Computed values

Formula; Space group; Functional; Remark; WAlO4–WAlS4 mixing energy (Cmmm endmembers as reference) [meV per atom]
orthorhombic Al2W2S7O; Imm2; PET-OMAD-S (machine-learned potential); doubtful: the cell and its end members may not have kept one structure; 45.42